{"compound": "W2HfMoSe8", "space_group": "P1, triclinic", "method": "PET-OMat-S (machine-learned potential)", "remark": "doubtful: it includes the strain energy of another functional's geometry", "mixing energy relative to WMoSe4 and WHfSe4 in the Cm structure [meV atom⁻¹]": 2.536}